4H-carborundum, yttrium substitutional on silicon (Y(Si)), on the 2a site with 4 C neighbours at a mean 1.88 Å
functional: r²SCAN with HSE06 band edges
remark: such peaks were too low in GaN; this method missed its lab check on levels
vertical emission energy for radiative electron capture by the 0 state: 1.81 eV

ZrO2 in P42/nmc, interstitial Li
functional: r²SCAN with HSE06 band edges + a polaron self-interaction correction
remark: a lower state may be missing; such peaks were too low in GaN
PL peak position for radiative hole capture by the 0 charge state: 4.51 eV

hafnium zirconate in No. 4, aluminum at an interstitial site (Alᵢ), an ordered alloy
functional: r²SCAN with HSE06 band edges + a polaron self-interaction correction
remark: a lower state may be missing; a charge may not be stable; such peaks were too low in GaN
PL peak position for radiative hole capture by the +2 charge state: 3.37 eV

alpha-gallium sesquioxide, copper substitutional on gallium (Cu(Ga))
functional: r²SCAN with HSE06 band edges
remark: such peaks were too low in GaN; this method missed its lab check on levels
PL peak position for radiative hole capture by the -1 charge state: 1.91 eV

t-hafnium(IV) oxide, chromium substitutional on hafnium (Cr(Hf))
functional: r²SCAN with HSE06 band edges
remark: such peaks were too low in GaN; this method missed its lab check on levels
vertical emission energy for radiative electron capture by the 0 state: 1.91 eV